At the r²SCAN+rVV10 level, a neutral Si atom on C's site in H-covered diamond(110) (1.07 nm² cell) shows an average Si–host bond length in the topmost atomic layer of 1.80 Å, an avg. Si-host bond length (Si in atomic layer 2) of 1.75 Å, an average bond length between Si in the third atomic layer and its host neighbors of 1.73 Å, a mean Si-host bond length, fourth atomic layer of 1.73 Å and a mean length of the Si atom's bonds to the host in the fifth atomic layer of 1.72 Å.